compound	case	functional	remark	result
hydroxylated (1̄11) surface of monoclinic HfO₂ with 2.3 terminal OH/nm² and 2.3 bridging OH/nm²	those unreacted O-H bonds that were held in place (4 per cell) around the step O-H* + Ru(EtCp)(dmpd) → O-Ru(EtCp)* + Hdmpd (dmpd = 2,4-dimethylpentadienyl), in-plane cell area of 1.3 nm²	finite-field PBEsol	not checked against measurements; the product may have lower forms; each bond is taken as a local mode	total IR absorption intensity of these bonds' stretches in the step's product state (E-field along the surface normal) 61 km/mol
hydroxylated wurtzite ZnO(0001), with 5.6 bridging OH per nm²	those unreacted O-H bonds that were held in place (3 per cell) around the step O-H* + HfCl4 → O-HfCl3* + HCl, 1.1 nm² cell	finite-field PBEsol	not checked against measurements; the slab has an unscreened polarization field; an H has crossed to another group in this method; each bond is taken as a local mode	total IR intensity of their stretching modes before the reaction step (electric field normal to the surface) 5 km/mol
hydroxyl-terminated α-Al₂O₃(0001) (15.3 μ-OH/nm²)	those unreacted O-H bonds that were held in place (16 per cell) around the step O-H* + SiMe3(NMe2) → O-SiMe3* + HNMe2, in-plane cell area of 1.4 nm²	finite-field PBEsol	not checked against measurements; the product may have lower forms; each bond is taken as a local mode	total IR absorption intensity of these bonds' stretches in the step's product state (E-field along the surface normal) 79 km/mol
hydrogen-terminated silicon (100)-(2×1) with one hydrogen atom at each end of every dimer	those unreacted Si-H bonds that were held in place (2 per cell) around the step Si-H* + Ru(EtCp)(dmpd) → Si-Ru(EtCp)* + Hdmpd (dmpd = 2,4-dimethylpentadienyl), in-plane cell area of 1.2 nm²	finite-field PBEsol	not checked against measurements; each bond is taken as a local mode	total IR intensity of their stretching modes before the reaction step (electric field normal to the surface) 27 km/mol
low-cristobalite SiO₂(101) (single-silanol coverage: 4.9 nm⁻²)	those unreacted O-H bonds that were held in place (1 per cell) around the step O-SiMe3* + BCl3 → O-BCl2* + SiMe3Cl (earlier: SiMe3(NMe2) binds at O-H and loses NMe2 as HNMe2), in-plane cell area of 1.6 nm²	finite-field PBEsol	not checked against measurements; the product may have lower forms; each bond is taken as a local mode	total IR absorption intensity of these bonds' stretches in the step's product state (E-field along the surface normal) 1 km/mol
otherwise H-covered Ge(110)	those unreacted Ge-H bonds that were held in place (8 per cell) around the step Si2H6(g) → Si2H5* + H* (at two bonded surface atoms (bare Ge and bare Ge)), 1.4 nm² cell	finite-field PBEsol	not checked against measurements; the product may have lower forms; each bond is taken as a local mode	total IR absorption intensity of these bonds' stretches in the step's product state (E-field along the surface normal) 89 km/mol